Computed values

clean Ru(0001), MoCl5 adsorbed on a full inhibitor layer of 3-hexyne (bound by hexyne → C6H9* + ½ H2; 3.2 per nm²), 1.57 nm² surface unit cell; optB88-vdW//r²SCAN+rVV10 (remark: not checked against measurements; the adsorbed precursor is ionized, so this holds only at about one per cell); molecular E_ads, negative for exothermic adsorption: -1.54 eV
clean Cu(111), bis(ethylcyclopentadienyl)ruthenium adsorbed on a full inhibitor layer of benzenethiol (bound by PhSH → C6H5S* + ½ H2; 5.4 per nm²), 1.48 nm² surface unit cell; optB88-vdW//r²SCAN+rVV10 (remark: not checked against measurements); molecular E_ads, negative for exothermic adsorption: -0.82 eV
a-SiO2 slab with 4.1 surface OH per nm², bis(ethylcyclopentadienyl)ruthenium adsorbed on a full inhibitor layer of 1,3-dimethylimidazol-2-ylidene (bound by IMe + H* → C5H9N2*; 0.7 per nm²), 1.45 nm² surface unit cell; ωB97M-V//r²SCAN+rVV10 (remark: not checked against measurements; one patch of a glass that a learned potential made; the slab has a lower form); molecular E_ads, negative for exothermic adsorption: -1.04 eV
bare W(110), H2 adsorbed on a full inhibitor layer of pyridine (bound by pyridine → C5H4N* + ½ H2; 4.7 per nm²), 1.48 nm² cell; optB88-vdW//r²SCAN+rVV10 (remark: r2SCAN+rVV10 missed its lab check on layers' densities and losses); molecular E_ads, negative for exothermic adsorption: -0.08 eV
a-Al2O3 slab with 7.2 surface OH per nm², Mo(CO)6 adsorbed on a full inhibitor layer of butyltrihydroxysilane (bound by Si(nBu)(OH)3 + OH* → SiC4H11O3* + H2O; 3.6 per nm²), less one molecule per cell,, 1.11 nm² surface unit cell; optB88-vdW//r²SCAN+rVV10 (remark: not checked against measurements; one patch of a glass that a learned potential made; the reference layer relaxed to a lower form; the slab has a lower form); molecular E_ads, negative for exothermic adsorption: -0.93 eV
amorphous HfO2 with 6.7 OH per nm², carrying the product of Ru(tmm)(CO)3 → Ru(tmm)(CO)2* + CO, H2 adsorbed, 1.19 nm² cell; ωB97M-V//r²SCAN+rVV10 (remark: not checked against measurements; one patch of a glass that a learned potential made); molecular E_ads, negative for exothermic adsorption: -0.17 eV
amorphous Si3N4 with 4.3 NH2 and 4.3 NH per nm², MoCl5 adsorbed on a full inhibitor layer of dichlorodimethylsilane (bound by SiMe2Cl2 + H* → SiC2H6Cl* + HCl; 2.6 per nm²), less one molecule per cell,, 1.16 nm² cell; r²SCAN+rVV10 (remark: not checked against measurements; one patch of a glass that a learned potential made; the slab has a lower form); molecular E_ads, negative for exothermic adsorption: -1.19 eV
clean Mo(110), GaCl3 adsorbed on a full inhibitor layer of butanethiol (bound by BuSH → C4H9S* + ½ H2; 5.9 per nm²), 1.54 nm² surface unit cell; optB88-vdW//r²SCAN+rVV10 (remark: not checked against measurements); molecular E_ads, negative for exothermic adsorption: -0.50 eV
AlN(0001) surface terminated by NH2 on three quarters of the top Al and by NH3 on the remaining quarter, bis(tert-butylimido)bis(dimethylamido)molybdenum adsorbed, 1.00 nm² surface unit cell; ωB97M-V//r²SCAN+rVV10 (remark: not checked against measurements; crowded by its periodic images; the polar slab has an unscreened field); molecular E_ads, negative for exothermic adsorption: -1.08 eV
clean Pt(111), dimethylbis(methylcyclopentadienyl)hafnium adsorbed, 1.07 nm² surface unit cell; r²SCAN+rVV10 (remark: a lower, reacted state exists; its electronic state is in doubt); molecular E_ads, negative for exothermic adsorption: -2.34 eV
disordered RuO2 layer on Ru(0001), with 3.8 OH per nm² (a model of ruthenium's native oxide), tricarbonyl(trimethylenemethane)ruthenium adsorbed on a full inhibitor layer of bis(dimethylamino)dimethylsilane (bound by SiMe2(NMe2)2 + H* → SiC4H12N* + C2H7N; 1.9 per nm²), 1.57 nm² surface unit cell; rev-vdW-DF2//r²SCAN+rVV10 (remark: not checked against measurements; its electronic state is in doubt; one patch of a glass that a learned potential made); molecular E_ads, negative for exothermic adsorption: -0.47 eV
a-Ta2O5 slab with 4.7 surface OH per nm², tetrakis(dimethylamido)hafnium adsorbed on a full inhibitor layer of acetylacetone (enol) (bound by Hacac + OH* → C5H7O2* + H2O; 3.1 per nm²), less one molecule per cell,, 1.27 nm² surface unit cell; rev-vdW-DF2//r²SCAN+rVV10 (remark: not checked against measurements; one patch of a glass that a learned potential made; the slab has a lower form); molecular E_ads, negative for exothermic adsorption: -0.58 eV
Cu2O(100) with bridging OH at an areal density of 5.6/nm², standing in for copper's native oxide, dicarbonyl(cyclopentadienyl)cobalt adsorbed, 1.43 nm² surface unit cell; HSE06-D3(BJ)//r²SCAN+rVV10 (remark: not checked against measurements); molecular E_ads, negative for exothermic adsorption: -0.86 eV
Si(100)-(2×1), with one Cl on each dimer atom, MoO2Cl2 adsorbed, 1.18 nm² cell; optB88-vdW//r²SCAN+rVV10 (remark: not checked against measurements); molecular E_ads, negative for exothermic adsorption: -0.39 eV
clean (100) surface of TiN, WF6 adsorbed, 1.16 nm² surface unit cell; rev-vdW-DF2//r²SCAN+rVV10 (remark: not checked against measurements); molecular E_ads, negative for exothermic adsorption: -2.94 eV